| formula | space group | case | theory | remark | smallest-magnitude principal value of the ¹⁷O hyperfine tensor [MHz] | oxygen-17 hyperfine interaction tensor eigenvalue with the middle absolute value [MHz] | ¹⁷O HFC principal value Aii (greatest in magnitude) [MHz] | core-polarization contribution to the ¹⁷O isotropic hyperfine coupling constant [MHz] |
|---|---|---|---|---|---|---|---|---|
| monoclinic zirconium oxide | - | Pd incorporated on the Zr sublattice, charge +2, spin 1, about C1 symmetry, nucleus: O with 3 Zr at 2.06 to 2.14 Å, 4.75 Å from the atom with the most spin | hybrid DFT (HSE06) | a lower, rearranged state exists | 0.95 | 1.19 | -15.4 | 4.65 |
| orthorhombic hafnium dioxide (HfO2) | Pca21 | Sc incorporated on the Hf sublattice, charge 0, spin 1/2, about C1 symmetry, nucleus: O with 3 Hf at 2.10 to 2.19 Å and 1 Sc at 2.31 Å, 2.77 Å from the atom with the most spin | hybrid DFT (HSE06) | a lower, rearranged state exists; the electron may be partly the host's own | -0.03 | 0.03 | -12.0 | 3.10 |